First-principles data

[r²SCAN+rVV10] bare bixbyite Y2O3(111), reaction Y* + 3 Hdmae(g) → Y vacancy holding 3 H + Y(dmae)3(g) (dmae = 2-dimethylaminoethoxide) at a top Y atom (originally bonded to 5 O), 1.94 nm² cell (remark: this method missed its lab check on which materials etch): ΔE_overall per atom removed = -0.36 eV
[HSE06-D3(BJ)//r²SCAN+rVV10] amorphous form of AlF3, reaction Al* + 3 F* + 2 NH3(g) → Al vacancy + AlF3(NH3)2(g) at a top Al atom (originally bonded to 5 F), lateral cell area of 1.39 nm² (remark: not checked against measurements; one site of one small amorphous model): ΔE_overall per atom removed = 1.21 eV